DFT results

At the DFT (r2SCAN) level, interstitial H at the interface between SiO$_2$ and Si$_{0.75}$Ge$_{0.25}$(001) strained to the Si lattice (3.9 Å deep in Si$_{0.75}$Ge$_{0.25}$ from interface 2, bonded to 2 Si in the +1 charge state and to 1 Si in the -1 state) (remark: one site in one model; a metastable level in HSE06; the same calculation in HSE06 missed its lab check) shows a transition level above valence band of Si0.75Ge0.25 (+1/0) of 0.31 eV and a transition level above valence band of Si0.75Ge0.25 (0/-1) of 0.25 eV.

According to hybrid DFT (HSE06), N on Si's site near the interface of pseudomorphic Si0.75Ge0.25 on Si(001) (3.7 Å into the Si from interface 1) (remark: one site in one model; this method missed its lab check) has a transition level above valence band of Si0.75Ge0.25 (+1/0) of 0.17 eV and a transition level above valence band of Si0.75Ge0.25 (0/-1) of 0.62 eV.

According to TASK, an interstitial H atom close to the interface of HfO$_2$/SiO$_2$ with Si$_{0.75}$Ge$_{0.25}$(001) pseudomorphically strained to Si (0.4 Å from interface 4 on the Si$_{0.75}$Ge$_{0.25}$ side, bottom Si$_{0.75}$Ge$_{0.25}$(001) surface in contact with SiO$_2$, bound to 2 Si in the +1 charge state and 1 Si in the -1 state) (remark: one site in one model; one charge is only metastable; the same calculation in HSE06 missed its lab check) has a transition level above valence band of Si0.75Ge0.25 (0/-1) of -0.07 eV.